r2SCAN predicts that Ag (No. 225) ((111)[1$\bar{1}$0] shear loading, all other σ$_{ij}$ = 0) has a length of the most stretched Ag–Ag bond at 14% shear strain of 3.106 Å and a length of the most stretched Ag–Ag bond at 17.5% shear strain of 3.169 Å.